Calculated properties

HSE06 on r²SCAN geometries gives an O atom (bonded to 2 Ga and 1 Zn; to 1 In, 1 Ga and 1 Zn without the defect; 1.89 Å from the defect) at an O vacancy (charge +2; the missing O was bonded to 2 Ga and 1 Zn; nearest metals Ga at 2.2 Å, Zn at 2.3 Å, Ga at 2.6 Å, Zn at 3.0 Å and Ga at 3.3 Å) in low-density amorphous structure of InGaZnO₄ at 5.24 grams per cubic centimetre (remark: such values missed their lab check; a learned potential made the glass; the structure isn't a minimum in HSE06; includes a lasting rearrangement of the glass) a quadrupole coupling C_Q of ¹⁷O of 5.49 MHz.